{"formula": "the reaction CCHCHCC* → CCHCHC* + C* on Rh(211)", "xc": "RPBE//rev-vdW-DF2", "barrier height from the adsorbed reactant to the transition state [eV]": 1.40}
{"formula": "reaction Al(iPr-amd)I2* → Al(iPr-amd)I* + I* on Al/Co-terminated CoAl(110)", "case": "iPr-amd: N,N'-diisopropylacetamidinate", "xc": "r2SCAN+rVV10//rev-vdW-DF2", "remark": "the same calculation in rev-vdW-DF2 missed its lab check; an adsorbate has partly split; the program warned about an electronic state; the slab's lower magnetic state isn't used", "barrier height from the adsorbed reactant to the transition state [eV]": 0.29}
{"formula": "*CH3OH → *CH2OH + *H over Ir(211)", "xc": "RPBE//rev-vdW-DF2", "barrier height from the adsorbed reactant to the transition state [eV]": 0.56, "transition-state energy referenced to the vapour-phase reactant [eV]": 0.29}
{"formula": "the reaction Ta((CH3)3CNH2)(NH)* → Ta(NH)* + (CH3)3CNH2* on N-terminated ε-TaN(10-11)", "xc": "RPBE//rev-vdW-DF2", "remark": "the barrier may be far too high, as the path may not begin at the reactant's lowest pose", "barrier height from the adsorbed reactant to the transition state [eV]": 1.34}
{"formula": "the reaction cyclo[CH(SiI)CHCHCHCH]* → cyclo[CH(Si)CHCHCHCH]* + I* on Si-terminated CoSi2(111)", "xc": "rev-vdW-DF2", "remark": "this method missed its lab check", "barrier height from the adsorbed reactant to the transition state [eV]": 0.33}
{"formula": "the reaction Al(dmap)Cl2* → Al(dmap)Cl* + Cl* on Al-terminated θ-CuAl2(001)", "case": "dmap: 1-dimethylamino-2-propoxide", "xc": "RPBE//rev-vdW-DF2", "barrier height from the adsorbed reactant to the transition state [eV]": 0.24, "transition-state energy referenced to the vapour-phase reactant [eV]": -0.23}
{"formula": "dissociation of adsorbed SiClN(CH3)2 into SiN(CH3)2* and Cl* on Si-terminated NiSi2(111)", "xc": "RPBE//rev-vdW-DF2", "barrier height from the adsorbed reactant to the transition state [eV]": 0.28}
{"formula": "dissociation of adsorbed PF into adsorbed F and P on Al/Ir-terminated IrAl(110)", "xc": "r2SCAN+rVV10//rev-vdW-DF2", "remark": "the same calculation in rev-vdW-DF2 missed its lab check; an adsorbate has partly split; the saddle has no imaginary mode on a rigid slab; the saddle is mainly another motion than the bond's breaking", "barrier height from the adsorbed reactant to the transition state [eV]": 0.09}
{"formula": "CCCC(a) → 2 C2(a) over Ru(0001)", "xc": "rev-vdW-DF2", "remark": "this method missed its lab check; the barrier may be too low, as DFT didn't follow the whole path", "barrier height from the adsorbed reactant to the transition state [eV]": 1.25}
{"formula": "dissociation of adsorbed AlH(CH3)I into Al(CH3)I* and H* on Al-terminated Al3Ti(110)", "xc": "rev-vdW-DF2", "remark": "this method missed its lab check", "barrier height from the adsorbed reactant to the transition state [eV]": 0.37, "transition-state energy referenced to the vapour-phase reactant [eV]": -1.57}
{"formula": "CHCHCHCCH* → CHCHCH* + CHC* on Si-terminated TaSi2(10-12)", "xc": "optB88-vdW//rev-vdW-DF2", "remark": "the same calculation in rev-vdW-DF2 missed its lab check", "barrier height from the adsorbed reactant to the transition state [eV]": 1.33}
{"formula": "the reaction CNH* → CN* + H* on Ni/Si-terminated NiSi(111)", "xc": "r2SCAN+rVV10//rev-vdW-DF2", "remark": "the same calculation in rev-vdW-DF2 missed its lab check", "barrier height from the adsorbed reactant to the transition state [eV]": 1.21}
{"formula": "reaction AlH(CH3)2F* → AlH(CH3)F* + CH3* on Al-terminated γ-TiAl(110)", "xc": "RPBE//rev-vdW-DF2", "remark": "further bonds break past the saddle", "barrier height from the adsorbed reactant to the transition state [eV]": 0.58}
{"formula": "the reaction SiIOH* → SiOH* + I* on Si-terminated hexagonal MoSi2(10-11)", "xc": "r2SCAN+rVV10//rev-vdW-DF2", "remark": "the same calculation in rev-vdW-DF2 missed its lab check; the saddle has no imaginary mode on a rigid slab; the barrier may be too low, as DFT didn't follow the whole path", "barrier height from the adsorbed reactant to the transition state [eV]": 0.36}
{"formula": "surface reaction Ti(NH2)(HF)F_ads → Ti(NH2)F_ads + HF_ads at the N/Ti-terminated (100) surface of TiN", "xc": "optB88-vdW//rev-vdW-DF2", "remark": "the same calculation in rev-vdW-DF2 missed its lab check; freeing the products takes more than this barrier; a reactant or product has no intact minimum", "barrier height from the adsorbed reactant to the transition state [eV]": 0.18}
{"formula": "*CH3NHC → *CH3NC + *H over W(110)", "xc": "r2SCAN+rVV10//rev-vdW-DF2", "remark": "the same calculation in rev-vdW-DF2 missed its lab check", "barrier height from the adsorbed reactant to the transition state [eV]": 1.14}
{"formula": "*CH3N(C)CH2CNCH → *CH3N(C)CH2CNC + *H over Ni(111)", "xc": "optB88-vdW//rev-vdW-DF2", "remark": "the same calculation in rev-vdW-DF2 missed its lab check", "barrier height from the adsorbed reactant to the transition state [eV]": 0.54}
{"formula": "MoO(NH2)* → MoO(NH)* + H* on the Mo/N-terminated β-Mo2N(001) surface", "xc": "rev-vdW-DF2", "remark": "this method missed its lab check; the program warned about an electronic state", "barrier height from the adsorbed reactant to the transition state [eV]": 1.14}
{"formula": "CH2NH2(ads) → CH2(ads) + NH2(ads) on TiSi(210) (Si termination, cell axes b < c < a)", "xc": "r2SCAN+rVV10//rev-vdW-DF2", "remark": "the same calculation in rev-vdW-DF2 missed its lab check", "barrier height from the adsorbed reactant to the transition state [eV]": 1.09}
{"formula": "*CH3C(CH3)NH → *CH3C(CH3)N + *H over Mo(321)", "xc": "RPBE//rev-vdW-DF2", "barrier height from the adsorbed reactant to the transition state [eV]": 1.10, "transition-state energy referenced to the vapour-phase reactant [eV]": -0.32}
{"formula": "decomposition of adsorbed cyclo[C(CH2CH3)(SiCl3)CHCHCHCH] to adsorbed cyclo[C(CH2CH3)(SiCl2)CHCHCHCH] and adsorbed Cl on Si-terminated IrSi(011) (cell axes b < a < c)", "xc": "rev-vdW-DF2", "remark": "this method missed its lab check", "barrier height from the adsorbed reactant to the transition state [eV]": 2.02, "transition-state energy referenced to the vapour-phase reactant [eV]": 0.17}
{"formula": "TiBr4* dissociation to TiBr3* and Br* on C54-phase TiSi2(131) with mixed Si/Ti termination (indexed with a < b < c)", "xc": "optB88-vdW//rev-vdW-DF2", "remark": "the same calculation in rev-vdW-DF2 missed its lab check; it probably has a faster way to split", "barrier height from the adsorbed reactant to the transition state [eV]": 0.21, "transition-state energy referenced to the vapour-phase reactant [eV]": -3.30}
{"formula": "dissociation of adsorbed AlHF into AlF* and H* on Al-terminated Al3Ta(110)", "xc": "rev-vdW-DF2", "remark": "this method missed its lab check; the saddle has no imaginary mode on a rigid slab; the top lies below the separated reactants or products", "barrier height from the adsorbed reactant to the transition state [eV]": 0.56}
{"formula": "the reaction H2* → 2 H* on Al/Ni-terminated NiAl(110) precovered with 8.5 Cl per nm²", "case": "0.94 nm² cell", "xc": "optB88-vdW//rev-vdW-DF2", "remark": "the same calculation in rev-vdW-DF2 missed its lab check on clean surfaces' barriers", "barrier height from the adsorbed reactant to the transition state [eV]": 0.81, "reverse barrier height, Eb,rev, from products at infinite separation on the surface [eV]": 0.22, "transition-state energy referenced to the vapour-phase reactant [eV]": 0.75, "difference in gas-referenced transition-state energy between the covered and clean surfaces (covered − clean) [eV]": 0.47}
{"formula": "the reaction CH2CH* → CH2C* + H* on Si-terminated Mo5Si3(110)", "xc": "r2SCAN+rVV10//rev-vdW-DF2", "remark": "the same calculation in rev-vdW-DF2 missed its lab check; the barrier may be too low, as DFT didn't follow the whole path", "barrier height from the adsorbed reactant to the transition state [eV]": 0.77}
{"formula": "*SiCl(CH3)3 → *Si(CH3)3 + *Cl over Cu(111)", "xc": "optB88-vdW//rev-vdW-DF2", "remark": "the same calculation in rev-vdW-DF2 missed its lab check", "barrier height from the adsorbed reactant to the transition state [eV]": 1.05, "transition-state energy referenced to the vapour-phase reactant [eV]": 0.49}
{"formula": "CH3CH(CH3)CH(CH3)CH3* → CH3CH(CH3)C(CH3)CH3* + H* on Ru/Si-terminated RuSi(110) with the CsCl structure", "xc": "r2SCAN+rVV10//rev-vdW-DF2", "remark": "the same calculation in rev-vdW-DF2 missed its lab check; the barrier may be too low, as DFT didn't follow the whole path", "barrier height from the adsorbed reactant to the transition state [eV]": 1.43, "transition-state energy referenced to the vapour-phase reactant [eV]": 0.72}
{"formula": "elementary step SiClI* + * → SiCl* + I* on tetragonal WSi2(112) with Si termination", "xc": "r2SCAN+rVV10//rev-vdW-DF2", "remark": "the same calculation in rev-vdW-DF2 missed its lab check; the saddle is mainly another motion than the bond's breaking", "barrier height from the adsorbed reactant to the transition state [eV]": 0.10}
{"formula": "the reaction NbCp(CO)4* → Nb(CO)4* + (Cp)* on Si-terminated NbSi2(10-12)", "xc": "rev-vdW-DF2", "remark": "this method missed its lab check; the barrier may be far too high, as the path may not begin at the reactant's lowest pose", "barrier height from the adsorbed reactant to the transition state [eV]": 1.13, "transition-state energy referenced to the vapour-phase reactant [eV]": -0.46}